First-principles data

Compound	Symmetry	Method	Volume per atom [Å³/atom]
AsSbSeTe₂	C2/m	r2SCAN+D3(BJ)	28.7